DFT results

Formula & Symmetry & Case & Theory & Remark & Formation energy [eV] \\
\hline
Ni3PdN & C2/m, No. 12 & neutral N-site vacancy, vs. pure elements, 30 atoms/cell & hybrid DFT (HSE06) & doubtful: it includes the strain energy of another functional's geometry & 0.56 \\
PtSn3S8 & R-3m, No. 166 & neutral Sn antisite on the S site (next to 1 Pt and 2 Sn), vs. pure elements, 24 atoms/cell & DFT (LDA) & doubtful: it includes the strain energy of another functional's geometry & 1.29 \\
Pt8Te & I4/mmm, No. 139 & neutral Pt-site vacancy (next to 11 Pt and 1 Te), supercell size: 27 atoms, chemical potential limit: Pt-rich & DFT (r2SCAN) & - & 0.47 \\
NbTiHf3N5 & R3m, No. 160 & neutral Hf antisite on the Nb site, vs. pure elements, 40 atoms/cell & DFT (r2SCAN) & doubtful & -1.75 \\
InSc4Y3N8 & Cm, No. 8 & neutral Sc antisite on the Y site (site 1 of 3), vs. pure elements, 32 atoms/cell & DFT-PBEsol & - & -0.45 \\
Hf2Ta2C3N & Pmmm & neutral Ta-on-Hf antisite (next to 4 C and 2 N), 32-atom cell, from the pure elements & r2SCAN+SOC & doubtful: it includes the strain energy of another functional's geometry & 1.35 \\
Zn4S3Te & R3m, No. 160 & neutral Zn-site vacancy (site 4 of 4), vs. pure elements, 32 atoms/cell & DFT (LDA) & doubtful: it includes the strain energy of another functional's geometry & 3.04 \\
AlZn2Y3Mg3 & P31m, No. 157 & neutral Al antisite on the Mg site, vs. pure elements, 27 atoms/cell & hybrid DFT (HSE06) & doubtful: it includes the strain energy of another functional's geometry & -0.56 \\
Pd2Sc2Ge3 & P21/m, No. 11 & neutral Sc-site vacancy (12-fold site), vs. pure elements, 28 atoms/cell & PET-MAD-S 1.6 (machine-learned potential) & - & 2.93 \\
Ni3PdCo3 & I4mm, No. 107 & neutral Ni antisite on the Co site (site 1 of 3), vs. pure elements, 35 atoms/cell & MACE-MPA-0 (machine-learned potential) & - & 0.05 \\
GaInPAs & P2, No. 3 & neutral P-site vacancy (site 1 of 2), vs. pure elements, 24 atoms/cell & MS1 & doubtful: it includes the strain energy of another functional's geometry & 2.52 \\
AuSrSi & P63/mmc, No. 194 & neutral Si antisite on the Au site, vs. pure elements, 24 atoms/cell & r2SCAN+SOC & doubtful: it includes the strain energy of another functional's geometry & 0.02 \\